DFT results

Q: What does r2SCAN linear response, mean field give for BaFe2OSe2 (Pmmn)?
A: The T_N^MFA (linear response) is 747 K.

Q: What does r2SCANh give for Li7Ge2O6F3 (Cmc21)?
A: The net magnetization is 0.00 μ_B/atom.

Task: estimate the r2SCAN meta-GGA result for Li8Sb2O9 (P-1) (no spin).
Answer: calculated min. direct gap 3.36 eV

Q: What does a fit to the RPA's screening (on r2SCAN's bands) give for CsGaS2-mC16 (C2/c)?
A: The inverse screening radius is 1.20 Å⁻¹.

Q: What does r2SCAN meta-GGA give for Sr2NiH4 (P-3m1)?
A: The E_form is -0.46 eV per atom.

Q: What does r2SCAN meta-GGA give for LuTi3(BO3)4 (R32)?
A: The atomic volume is 10.2 Å^3/atom.

In experiments on BaAg2GeS4 (I-42m), the density is 4.93 g/cm³ (tetragonal, calculated from X-ray cell).
Task: estimate the r2SCAN meta-GGA result for BaAg2GeS4 (I-42m).
Answer: mass density 4.85 g/cc, signed distance to the hull of all other phases (positive above) -33 meV per atom and atomization energy per atom 3.87 eV per atom

Task: estimate the r2SCAN meta-GGA result for Na4LaPtSi3 (Pmmn).
Answer: mass density 3.53 g/cc, signed distance to the hull of all other phases (positive above) 36 meV per atom, atomization energy per atom 3.57 eV per atom and N(EF) 0.39 per eV per atom

Task: estimate the HSE06 hybrid DFT result for BaB2O2F4 (C2).
Answer: atomic volume 13.1 Å^3/atom

Q: What does r2SCAN meta-GGA give for Na2La2(CN2)3(N3)2 (C2/m)?
A: The E_form is -0.57 eV per atom.

Q: What does r2SCAN+U give for Nd2NiO4 (I4/mmm)?
A: The E_form is -2.95 eV per atom.

Task: estimate the HSE06 hybrid DFT result for CdHfO3 (Pnma).
Answer: calculated min. direct gap 4.04 eV, mass density 9.03 g/cc and signed distance to the hull of all other phases (positive above) 13 meV per atom

Task: estimate the DFT (PBE) result for BaCrF6 (R-3m).
Answer: E_form -3.08 eV per atom

Q: What does r2SCAN+rVV10 give for VOF2·H2O (Pc)?
A: The net magnetization is 0.00 μ_B/atom.

Task: estimate the r2SCANh result for Li2ZnO2 (I-42d).
Answer: net magnetization 0.00 μ_B/atom

Task: estimate the r2SCAN+U result for Fe3V3Mo2O18 (P3).
Answer: site magnetic moment (max.) 3.99 Bohr magnetons, magnetic polarization J 0.00 T and energy gain of the FM state over the most stable alternative spin configuration -8 meV per magnetic atom

Q: What does DFT (PBE) give for Sc2RuIn (Fm-3m)?
A: The net magnetization is 0.00 μ_B/atom.

Task: estimate the r2SCAN meta-GGA result for SrCa2H4Te (P4/mmm).
Answer: mass density 3.44 g/cc, signed distance to the hull of all other phases (positive above) 68 meV per atom and atomization energy per atom 3.14 eV per atom

Task: estimate the r2SCAN meta-GGA result for MgCuAs (P4mm).
Answer: mass density 5.22 g/cc, signed distance to the hull of all other phases (positive above) 107 meV per atom, atomization energy per atom 3.17 eV per atom and N(EF) 0.38 per eV per atom

Q: What does r2SCAN+U give for KScV3O5 (Pm)?
A: The atomic volume is 11.5 Å^3/atom.

Task: estimate the r2SCAN+U result for NiMn2MoO6 (R3) (remark: the magnetic order is undecided).
Answer: site magnetic moment (max.) 4.09 Bohr magnetons, magnetic polarization J 0.85 T and energy gain of the FM state over the most stable alternative spin configuration -23.2 meV per magnetic atom

Task: estimate the r2SCAN+rVV10 result for Ca2SnBr6 (P-3m1).
Answer: atomic volume 32.7 Å^3/atom

Task: estimate the r2SCAN+U result for Li4Fe5MoO10 (C2).
Answer: E_form -1.85 eV per atom

Task: estimate the DD-r2SCANH with spin-orbit coupling result for Li3Mg2ZnN3 (Imm2).
Answer: calculated energy band gap 3.69 eV

Task: estimate the PBEsol+U+V result for KCoFe3O7 (P3) (element: Co).
Answer: mean linear-response U 7.64 eV, average metal–ligand intersite Hubbard V from linear response 1.76 eV and d-state share of the valence band edge calculated with PBEsol+U+V 14 %

Task: estimate the DFT (PBE) result for K2AgBi (Cmcm).
Answer: E_form -0.35 eV per atom

Q: What does HSE06 hybrid DFT give for BeSiO3 (P42/ncm)?
A: The net magnetization is 0.00 μ_B/atom.

Task: estimate the r2SCAN+U result for Sr2CrO3 (Imm2).
Answer: E_form -2.71 eV per atom

Task: estimate the DFT-LDA result for Zr6H7 (R3m).
Answer: E_form -0.51 eV per atom

Q: What does r2SCAN meta-GGA give for ilmenite KSbO3?
A: The E_form is -1.78 eV per atom.

Q: What does r2SCAN+rVV10 give for TlSnBr3 (R3)?
A: The atomic volume is 38.7 Å^3/atom.

Q: What does r2SCAN meta-GGA give for NaAu(CO3)2 (Cmme)?
A: The calculated energy band gap is 2.50 eV.